amorphous In-Ga oxide (In:Ga = 2:1), In atom (bonded to 6 O; 2.82 Å from the defect) at interstitial H (charge -1; as a hydroxyl; nearest metals Ga at 2.6 Å, In at 2.7 Å, In at 2.7 Å, In at 2.8 Å and Ga at 3.0 Å); LAK on r2SCAN geometries (remark: such values missed their lab check, which had only other elements; a learned potential made the glass; it may ionize in a larger cell; metals trap two of the electrons, and in HSE06 such forms are almost never as stable as charge +1); ¹¹⁵In nuclear quadrupole coupling constant (C_Q): 139 MHz